Simulation summary

bare Ru(0001) surface, surface Ru atom (bonded to 9 Ru, and to N of the adsorbate; 0.1 Å above the adsorbate-free surface's top heavy atom; one of 2 alike) beside intact adsorbed NH2, coverage 0.99 per nm² / r2SCAN ΔSCF on r2SCAN+rVV10 geometries / Ru 3d5/2 XPS peak position on a Fermi-referenced binding-energy scale calibrated with one measured line: 279.83 eV / Ru 3d5/2 binding energy shift relative to the substrate peak: -0.17 eV / Ru 3d5/2 XPS shift due to initial-state effects, measured from the substrate's own peak: -0.11 eV / final-state contribution to the Ru 3d5/2 core-level shift relative to the substrate peak: -0.06 eV